Computed values

## NbIr3 (Pm-3m), (110) surface, ending in 2 Ir over NbIr
r²SCAN results
work function φ: 4.53 eV